| crystal | case | functional | remark | segregation energy at the most stable site, relative to a substitutional site in bulk IrAl (negative = favorable segregation) [eV] |
|---|---|---|---|---|
| Ni substituting for Al at the Σ5 (310)[001] symmetric tilt grain boundary in IrAl with the CsCl structure | one solute atom per 0.85 nm² | DFT-PBEsol | not checked against measurements | -0.28 |